DFT results

| Compound | Space group | Case | Method | Result |
|---|---|---|---|---|
| YOsH6 | R-3m | - | HSE06 | density of states within about 0.2 eV of the Fermi level 0.016 states/eV per atom |
| ThCr2Si2-type BaRu2As2 | I4/mmm, #139 | - | HSE06 | density of states within about 0.2 eV of the Fermi level 0.253 states/eV per atom |
| Zr3C2 | P-3m1, #164 | (11-20) biaxial strain, ε = +1.5% | PBEsol | density of states within about 0.2 eV of the Fermi level 0.483 states/eV per atom; energy relative to the unstrained cell 6.399 meV/atom; mean in-plane stress, positive in tension 4.398 GPa |
| HfZrHgIn | I4/mmm, #139 | external pressure of 15 GPa | LDA | density of states within about 0.2 eV of the Fermi level 0.660 states/eV per atom |
| Mo2ReSSe5 | Cm | -1.6% biaxial strain in the (001) plane | r2SCAN+rVV10 | density of states within about 0.2 eV of the Fermi level 0.436 states/eV per atom; energy relative to the unstrained cell 5.114 meV/atom; mean in-plane stress, positive in tension -2.626 GPa |
| NbW2C | Cmcm, #63 | - | r²SCAN | density of states within about 0.2 eV of the Fermi level 0.534 states/eV per atom |
| ScZr4Tl | Cmmm, #65 | - | r²SCAN | density of states within about 0.2 eV of the Fermi level 0.956 states/eV per atom |
| In2Ga2As3Sb | R3m | - | PBEsol | density of states within about 0.2 eV of the Fermi level 0.037 states/eV per atom; shear modulus (Hill average) 29.56 GPa; Young's modulus (Hill average) 75.58 GPa; elastic constant C11 100.2 GPa; elastic constant C12 37.81 GPa; elastic constant C13 31.07 GPa |
| ScPtSn | F-43m, #216 | - | r²SCAN | density of states within about 0.2 eV of the Fermi level 0.833 states/eV per atom; mean Fermi velocity 3.859 10⁵ m/s; shear modulus (Hill average) 43.72 GPa; Young's modulus (Hill average) 116.8 GPa; elastic constant C11 180.4 GPa; elastic constant C12 87.78 GPa |
| Ti2WIn | P4/mmm | +1% uniaxial strain along [110] | optB86b-vdW | density of states within about 0.2 eV of the Fermi level 0.671 states/eV per atom; mean Fermi velocity 3.290 10⁵ m/s; energy relative to the unstrained cell 0.990 meV/atom; uniaxial stress, positive in tension 1.939 GPa |
| YHfInGa | F-43m, #216 | - | r2SCAN+D3(BJ) | density of states within about 0.2 eV of the Fermi level 0.901 states/eV per atom; mean Fermi velocity 3.976 10⁵ m/s |
| TiPd5Zn | P4/mmm, #123 | - | TPSS | density of states within about 0.2 eV of the Fermi level 0.730 states/eV per atom |
| Ti2GaN MAX phase | - | - | HSE06 | density of states within about 0.2 eV of the Fermi level 0.322 states/eV per atom |
| ScZrN | P-6m2, #187 | (11-20)-plane biaxial strain: +1.5%, cell clamped out of plane | HSEsol | density of states within about 0.2 eV of the Fermi level 0.223 states/eV per atom; energy relative to the unstrained cell 6.711 meV/atom; mean in-plane stress, positive in tension 4.529 GPa |
| TiW2C2 | Immm, #71 | cell parameters taken from TiNb2C2 | r²SCAN | density of states within about 0.2 eV of the Fermi level 0.456 states/eV per atom |
| Sn2Pb3Si3 | Cmm2, #35 | (001) biaxial strain, ε = -1% | r²SCAN | density of states within about 0.2 eV of the Fermi level 0.126 states/eV per atom; energy relative to the unstrained cell 1.383 meV/atom; mean in-plane stress, positive in tension -0.727 GPa |
| Hf4AuGa | I422, #97 | - | HSE06 | density of states within about 0.2 eV of the Fermi level 0.930 states/eV per atom |
| ordered Hf0.5Zr0.5N | P4/mmm, #123 | - | HSE06 | density of states within about 0.2 eV of the Fermi level 0.269 states/eV per atom; mean Fermi velocity 11.09 10⁵ m/s |
| RhCo3Al4 | P4/mmm | - | mBEEF | density of states within about 0.2 eV of the Fermi level 0.422 states/eV per atom |
| Cr4Ru | I4/m | -1% biaxial strain in the (001) plane | WC | density of states within about 0.2 eV of the Fermi level 1.153 states/eV per atom |
| BaSrPt | I4mm, #107 | - | LDA | density of states within about 0.2 eV of the Fermi level 0.648 states/eV per atom |
| NbTiSi | I4/mmm | - | LDA | density of states within about 0.2 eV of the Fermi level 0.690 states/eV per atom |
| LaPtZnAl2 | I4mm, #107 | - | r²SCAN | density of states within about 0.2 eV of the Fermi level 0.521 states/eV per atom; Drude plasma energy (mean over directions) 4.751 eV; Drude plasma energy (in the basal plane) 5.125 eV; Drude plasma energy (along c) 3.898 eV; resistivity times mean free path, ρλ (mean over directions) 13.71 10⁻¹⁶ Ω m²; resistivity times mean free path, ρλ (in the basal plane) 11.56 10⁻¹⁶ Ω m² |
| Zr4AgZn | P4/mmm | - | PBEsol | density of states within about 0.2 eV of the Fermi level 0.840 states/eV per atom; shear modulus (Hill average) 37.51 GPa; Young's modulus (Hill average) 101.0 GPa; elastic constant C11 156.5 GPa; elastic constant C12 67.18 GPa; elastic constant C13 103.8 GPa |